B3PAsSb [Cm] / PBEsol / energy of formation 0.0 eV per atom
ordered P2Se0.5S0.5 [No. 2] / rVV10 / energy of formation 0.0 eV per atom
GaAlAsBi [No. 156] / r2SCAN / energy of formation -0.2 eV per atom
ordered Cd0.5Zn0.5S [No. 8] / optB88-vdW / energy of formation -0.8 eV per atom
Fe2Co3Si [P-3m1] / SevenNet-l3i5 (machine-learned potential) / energy of formation -0.3 eV per atom
HfIn2Ga [No. 119] / HSE06 / energy of formation -0.2 eV per atom
Mg2Cd3S4Te [No. 160] / r2SCAN / energy of formation -1.0 eV per atom
BePbSn2Te4 [P2/m] / PBEsol / energy of formation -0.1 eV per atom
Cu2ZnGeS2Se2 [No. 42] / rev-vdW-DF2 (remark: doubtful: it includes the strain energy of another functional's geometry) / energy of formation -0.4 eV per atom
ordered AlP0.5Sb0.5 [No. 122] / HSE06 / energy of formation -0.5 eV per atom
La2Rh [No. 166] / HSE06 / energy of formation -0.7 eV per atom
Rb2Cu2SSe [No. 38] / r2SCAN / energy of formation -0.9 eV per atom
molybdenum digermanide [No. 180] / MS0 / energy of formation -0.2 eV per atom
SbAuNiSn [No. 156] / PBEsol / energy of formation -0.2 eV per atom
Ca2MgNi2 [Immm] / BEEF-vdW / energy of formation -0.2 eV per atom
Sr3BAsO3 [P63/mmc] / r²SCAN+D4 (remark: doubtful: it includes the strain energy of another functional's geometry) / energy of formation -2.6 eV per atom